First-principles data

Crystal; Case; Method; Remark; Result
adsorbate-free Si(001)-(2x1); band of the antisymmetric Ge-H stretch of GeH3 bonded to Ge (2 modes per cell) at the reacting site after the step GeH4(g) → GeH3* + H* (at neighbouring atoms of two dimers in one row (bare Si and bare Ge)), A_cell = 2.4 nm²; rev-vdW-DF2; "not checked against measurements; the product may have lower forms"; out-of-plane IR intensity per cell 12 km/mol
amorphous SiO2 with 4.1 OH per nm²; "band of the antisymmetric deformation of CH3 bonded to N (mixed with the antisymmetric deformation of CH3 bonded to C; 5 modes per cell) at the reacting site before the step O-H* + O-Hf(NEtMe)3* → (O)2Hf(NEtMe)2* + HNEtMe (earlier: Hf(NEtMe)4 binds at O-H and loses NEtMe as HNEtMe), 1.5 nm² cell"; DFT (PBEsol); "not checked against measurements; one small patch, and a learned potential made the glass; rough, from few k-points"; in-plane IR intensity per cell (x + y) 48 km/mol